Simulation summary

| crystal | symmetry | system | method | remark | isotropic part of the ²⁵Mg hyperfine tensor [MHz] | b(²⁵Mg) = (A∥ − a)/2 [MHz] |
|---|---|---|---|---|---|---|
| MgO | Fm-3m | Li-Ti pair (Li_Mg–Ti_Mg), charge 0, spin 1/2, about Cs symmetry, nucleus: Mg with 6 O at 2.07 to 2.13 Å, 2.96 Å from the atom with the most spin, mean of 2 alike | hybrid DFT (HSE06) | the isotropic part lacks core polarization | -0.48 | -0.17 |